Calculated properties

With rev-vdW-DF2, we obtain for the CH3NC + O → CH2NC + OH reaction with all species adsorbed on Mo(111) a transition-state C–H bond length for the bond being broken of 1.41 Å, a H–O distance in the transition state, forming bond of 1.24 Å, a rigid-slab imaginary frequency at the first-order saddle point, given as a positive number of 1389 cm-1, a total net Bader charge of the adsorbed species in the TS geometry of -2.28 e and a ZPVE correction to the forward barrier height of -0.14 eV.
Calculations on the reaction O-H* + hexyne → O-(hexyne·H)* (hexyne = 3-hexyne) on amorphous MoO3 with 4.1 OH/nm² (model of the native oxide on Mo) (simulation cell cross-section 1.46 nm²) with r2SCAN+rVV10 (remark: one patch of a glass that a learned potential made) yield a d_TS(H–C) of the bond formed in the reaction of 1.10 Å, a d_TS(C–O) of the bond formed in the reaction of 2.24 Å, an O–H separation at the saddle point for the bond that breaks of 1.97 Å, a lower bound on the magnitude of the imaginary vibrational frequency at the transition state of 133 cm-1 and a zero-point vibrational energy (ZPVE) correction to the transition-state energy vs separated reactants of 0.01 eV.
With rev-vdW-DF2//r2SCAN+rVV10, we obtain for the reaction Al* + 3 CF3COOH(g) → Al vacancy holding 3 H + Al(CF3COO)3(g) at a top Al atom (originally bonded to 3 O) on bare amorphous Al2O3 (1.11 nm² cell) (remark: r2SCAN+rVV10 missed its lab check on which materials etch; one patch of a glass that a learned potential made) a ΔE_rxn per atom removed (overall reaction) of -2.48 eV.
Calculations on a Ga atom (bonded to 4 O at 1.80 to 1.94 Å) in amorphous oxide of Ga and Zn in the atomic ratio 2:1 (non-defective cell, melt-quench realization 2) with HSE06 on r2SCAN geometries (remark: such values missed their lab check; a learned potential made the glass) yield a ⁷¹Ga quadrupolar coupling constant C_Q of -28.9 MHz.